DFT results

| crystal | functional | remark | result |
|---|---|---|---|
| α-Ti3AlC2(0001)/rhombohedral MgTiO3(01-12) stack | r²SCAN+rVV10 | this method failed a lab check: work of separation | W_sep 2.57 J/m^2 |
| orthorhombic TcP3(100)/t-HfO2(101) stack | r²SCAN+rVV10 | - | W_sep 0.908 J/m^2; minimum atom–atom distance between film and substrate 1.61 angstrom; interface dipole potential 1.40 eV |
| Cu(111) on N-ended Ta2N(0001) (ε-Fe2N structure) | r²SCAN+rVV10 | - | W_sep 1.97 J/m^2; effective work of adhesion min(W_sep, 2γ_metal) 1.97 J/m^2; contact angle θ 86.3 deg; interfacial distance 1.56 angstrom |
| body-centered cubic Mo(110)/rhombohedral RbNdO2(10-14) stack, coincidence cell 2 | r²SCAN+rVV10 | this method failed a lab check: work of separation | W_sep 1.21 J/m^2 |
| P-4m2 InGaSb2(100) [zincblende (110)] on Ia-3 La2O3(110) | r²SCAN+rVV10 | - | W_sep 0.528 J/m^2; minimum atom–atom distance between film and substrate 2.13 angstrom; interface dipole potential 1.77 eV |
| tetragonal BaZrN2(001)/orthorhombic Ca2Si(100) stack | r²SCAN+rVV10 | - | W_sep 1.22 J/m^2; minimum atom–atom distance between film and substrate 2.29 angstrom; interface dipole potential -1.44 eV |
| TaN(10-11) (P-62m)/hexagonal ScB2(10-11) stack | r²SCAN+rVV10 | - | W_sep 3.24 J/m^2; minimum atom–atom distance between film and substrate 1.51 angstrom; ΔΦ (TaN relative to ScB2) 0.267 eV |
| rock-salt NbN(100)/zinc-blende BN(100) stack | r²SCAN+rVV10 | this method failed a lab check: work of separation | W_sep 2.81 J/m^2 |